Computed values

Compound & System & Functional & Remark & Result \\
\hline
splitting of the cyclic adsorbate CH(O)CHCHCHCHCH into adsorbed C$_6$H$_6$ and one oxygen adatom on the (111) face of rhodium & - & r2SCAN+rVV10//rev-vdW-DF2 & not checked against measurements; the slab's lower magnetic state isn't used & reaction energy (each species adsorbed separately) -1.07 eV \\
silicon (100)-(2×1) surface passivated with one OH and one H per dimer, OH groups in a line on one side of the dimer row & reaction O-H* + O-Si(SiCl3)Cl2* → (O)2Si(SiCl3)Cl* + HCl (later ligand exchange; following O-H* + Si2Cl6 → O-Si(SiCl3)Cl2* + HCl; the grafted Si is bonded to one O of the surface; SiCl3 = trichlorosilyl), 1.18 nm² cell & RPBE//r2SCAN+rVV10 & not checked against measurements; may be largely strain & reaction energy (to the separated products) 0.35 eV; reaction energy (to the adsorbed products, before desorption) 1.19 eV \\
surface decomposition of (CH$_3$)$_3$CNH* to (CH$_3$)$_3$CN* + H* on the Si termination of Mo$_3$Si(110) & - & r2SCAN+rVV10//rev-vdW-DF2 & not checked against measurements & reaction energy (each species adsorbed separately) 0.26 eV \\
the reaction Rh(Me-amd)(CO)2* → Rh(Me-amd)(CO)* + CO* on Si-terminated MnP-type RhSi(011) (axes b < a < c) & Me-amd: N,N'-dimethylacetamidinate & optB88-vdW//rev-vdW-DF2 & this method puts whole depositions too far uphill & reaction energy (each species adsorbed separately) -0.16 eV \\
methylated amorphous SiO$_2$ with 2.8 Si-CH$_3$/nm² and 1.4 OH/nm² (model of SiOCH) & reaction OH* + nPrCOOH → C4H7O2* + H2O (nPrCOOH = butanoic acid), 1.45 nm² cell & r2SCAN+rVV10 & not checked against measurements; one patch of a glass that a learned potential made; the slab may have a lower form & reaction energy (from the separated reactants to the adsorbed products) -0.45 eV; reaction energy (from the separated reactants to the separated products) -0.05 eV; desorption energy of the gaseous product 0.40 eV \\
the reaction SiOC(CH3)(CHC(CH3)(O))* → acac* + Si* on Mo(110) & acac: acetylacetonate & RPBE//rev-vdW-DF2 & not checked against measurements & reaction energy (each species adsorbed separately) -1.22 eV \\
the reaction N2H4* + Br* → NH2NH* + HBr* on N-terminated ε-TaN(10-11) & - & optB88-vdW//rev-vdW-DF2 & not checked against measurements & reaction energy (each species adsorbed separately) 1.28 eV \\
TiN (100), bare & reaction SiH3(NSi2H6) → SiH2(NSi2H6)* + H*, 1.16 nm² cell & r2SCAN+rVV10 & not checked against measurements & reaction energy (from the separated reactants to the adsorbed products) -1.28 eV \\
CH$_3$CH$_2$CH$_2$* ⟶ CH$_3$CH$_2$CH* + H* at the Si-terminated (011) facet of IrSi (lattice constants b < a < c) & - & rev-vdW-DF2 & not checked against measurements & reaction energy (each species adsorbed separately) 0.49 eV \\
surface decomposition of CH$_3$CH$_2$CH$_2$CH* to CH$_3$CH$_2$CH$_2$C* + H* on the Si termination of TiSi$_2$(111) in the C54 phase & - & RPBE//rev-vdW-DF2 & not checked against measurements & reaction energy (each species adsorbed separately) 0.14 eV \\
SiClF$_2$* → SiF$_2$* + Cl* on the Si-terminated tetragonal WSi$_2$(112) surface & - & rev-vdW-DF2 & not checked against measurements & reaction energy (each species adsorbed separately) -0.23 eV \\
surface step AlH(CH$_3$)$_2$* + TiBr$_4$* → AlH(CH$_3$)$_2$Br* + TiBr$_3$* on the aluminum-terminated (110) face of Al$_3$Ti & - & optB88-vdW//rev-vdW-DF2 & this method puts whole depositions too far uphill; the program warned about an electronic state & reaction energy (each species adsorbed separately) 0.13 eV \\
formation of CH$_3$O* and H* from CH$_3$OH* on the Ru(0001) slab with EtCp preadsorbed at a surface density of 1.3 nm⁻² & 1.59 nm² cell & optB88-vdW//rev-vdW-DF2 & not checked against measurements & reaction energy (each species adsorbed separately) -0.60 eV \\
the reaction SiFI2* → SiFI* + I* on Ru/Si-terminated CsCl-type RuSi(110) & - & rev-vdW-DF2 & not checked against measurements & reaction energy (each species adsorbed separately) 0.08 eV \\
WO(OH)* + H* -> WO* + H$_2$O* on W (110) & - & RPBE//rev-vdW-DF2 & this method puts whole depositions too far uphill & reaction energy (each species adsorbed separately) 1.95 eV \\
surface decomposition of CH$_3$NH* to CH$_3$N* + H* on the Al termination of RuAl(100) & - & rev-vdW-DF2 & not checked against measurements & reaction energy (each species adsorbed separately) 0.61 eV \\
bare Co(0001) & reaction Hf(NMe2)4 → Hf(NMe2)3* + NMe2* (Hf(NMe2)4 = tetrakis(dimethylamido)hafnium) at a full inhibitor layer of acetylacetone (enol) (bound by Hacac → C5H7O2* + ½ H2; 2.7 per nm²), less one molecule per cell,, 1.47 nm² cell & optB88-vdW//r2SCAN+rVV10 & not checked against measurements; the inhibitors move aside, over an unknown barrier & reaction energy (from the separated reactants to the adsorbed products) -0.96 eV \\
bare Ir(111) & reaction Cl* + AlMe2* → AlMe2Cl (ligand's removal by a reducing agent's fragment; following AlMe2Cl → AlMe2* + Cl*; the grafted Al is bonded to three Ir of the surface), 1.02 nm² cell & rev-vdW-DF2//r2SCAN+rVV10 & not checked against measurements & reaction energy (to the separated products) 1.87 eV; reaction energy (to the adsorbed products, before desorption) -0.11 eV; desorption energy of the gaseous product 1.98 eV \\
bare (111) face of platinum & reaction [C2H3O2]* + HfCl4 → Cl* + [C2H3O2]HfCl3* at a full inhibitor layer of acetic acid (bound by AcOH → C2H3O2* + ½ H2; 7.2 per nm²), 1.67 nm² cell & r2SCAN+rVV10 & not checked against measurements; includes a rearrangement of the surface & reaction energy (from the separated reactants to the adsorbed products) -1.58 eV \\
hydroxylated monoclinic HfO$_2$(001) with 7.6 bridging OH/nm² & reaction O-H* + (O)2Hf(NEtMe)2* → (O)3Hf(NEtMe)* + HNEtMe (later ligand exchange; following O-H* + Hf(NEtMe)4 → O-Hf(NEtMe)3* + HNEtMe and then O-H* + O-Hf(NEtMe)3* → (O)2Hf(NEtMe)2* + HNEtMe; the grafted Hf is bonded to three O of the surface), 1.06 nm² cell & r2SCAN+rVV10 & not checked against measurements; may be largely strain & reaction energy (to the separated products) 0.93 eV; reaction energy (to the adsorbed products, before desorption) -0.38 eV; desorption energy of the gaseous product 1.30 eV \\
CHNH$_2$* → CNH$_2$* + H* on the Si-terminated tetragonal MoSi$_2$(112) surface & - & r2SCAN+rVV10//rev-vdW-DF2 & not checked against measurements; the surface itself rearranges & reaction energy (each species adsorbed separately) -0.22 eV \\
amorphous InGaZnO4 with 6.9 OH per nm² & reaction O-H* + O-SiH2(NHtBu)* → (O)2SiH2* + tBuNH2 (later ligand exchange; following O-H* + SiH2(NHtBu)2 → O-SiH2(NHtBu)* + tBuNH2; the grafted Si is bonded to one O of the surface), 1.16 nm² cell & RPBE//r2SCAN+rVV10 & not checked against measurements; may be largely strain; one patch of a glass that a learned potential made & reaction energy (to the adsorbed products, before desorption) 0.63 eV \\
β-Si3N4(0001) with 6.0 OH and 6.0 NH per nm² & reaction O-H* + Mo(C6H6)2 → O-Mo(C6H6)(C6H6·H)*, 1.50 nm² cell & ωB97M-V//r2SCAN+rVV10 & not checked against measurements; a structure isn't fully relaxed; the slab has a lower form & reaction energy (from the separated reactants to the adsorbed products) -0.30 eV \\
Ta(CH$_3$O)* dissociation to Ta* + CH$_3$O* over Si-terminated TaSi$_2$(10$\bar{1}$2) & - & r2SCAN+rVV10//rev-vdW-DF2 & this method puts whole depositions too far uphill & reaction energy (each species adsorbed separately) 1.07 eV \\